Computed values

## Ag₂CdGeSe₃Te [Cm], ε_[100] = -1%, uniaxial
SOGGA results
calculated bandgap energy: 0.0 eV

## SrGaTaO₅ [C2/c]
DD-RSH-CAM results
calculated bandgap energy: 6.5 eV

## C6H4F4Br2N2 [P-1]
r²SCAN+D3(BJ) results
calculated bandgap energy: 3.5 eV

## ordered NiZr₀.₅Ti₀.₅ [C2/m], P = 5 GPa
r2SCAN meta-GGA results
calculated bandgap energy: 0.0 eV

## Ca₂SrUO₆ [R3̄]
r2SCAN meta-GGA results
calculated bandgap energy: 2.5 eV

## Fe₃Pt₂ [P3̄m1], at the lattice parameters of Fe₃Ni₂
DFT (PBEsol) results
calculated bandgap energy: 0.0 eV

## Fe₆CN₂ [P3̄1m]
DFT (PBEsol) results
calculated bandgap energy: 0.0 eV

## FePd₂Se₂ [Ibam]
DFT (PBEsol) results
calculated bandgap energy: 0.0 eV